First-principles data

InGaZnO4 with an amorphous structure, Zn atom (with a share of the trapped electrons; neighbours O at 1.99, 2.02, 2.04 and 2.19 Å; nearest metal In at 2.73 Å; 2.15 Å from the defect) at an O vacancy (charge 0; the missing O was bonded to 2 In, 1 Ga and 1 Zn; nearest metals In at 2.1 Å, Zn at 2.2 Å, In at 2.3 Å, Ga at 2.4 Å and Zn at 3.3 Å) by HSE06 on r²SCAN geometries (remark: such values missed their lab check; a learned potential made the glass) -> quadrupole coupling C_Q of ⁶⁷Zn 9.5 MHz, field-gradient asymmetry η 0.18